Simulation summary

Q: What does r²SCAN+rVV10 give for a rearranged bare (010)-oriented beta-Ga2O3 surface that has adsorbed 0.7 × 10¹⁴ HF molecules/cm² (1.37 nm² cell) (remark: a rebuilt layer, which a real surface needn't reach; from a provisional projection)?
A: The mean ICOHP of the intact back bonds to Ga before the modification (surface O bonded to 1 H of the added atoms) is -5.86 eV and the mean ICOHP of the intact back bonds to Ga after the modification (surface O bonded to 1 H of the added atoms) is -5.31 eV.